First-principles data

NiAs-type BiPt was studied in DFT-PBEsol (remark: not checked against measurements), where its G/A (ballistic) across (0001) equals 0.703 ×10¹⁵ S/m², its G/A (ballistic) across (10-10) equals 0.815 ×10¹⁵ S/m², its G/A (ballistic) across (11-20) equals 0.831 ×10¹⁵ S/m², its G/A (ballistic) across (10-11) equals 0.774 ×10¹⁵ S/m² and its ⟨G/A⟩ in the ballistic limit, averaged over all plane normals equals 0.770 ×10¹⁵ S/m².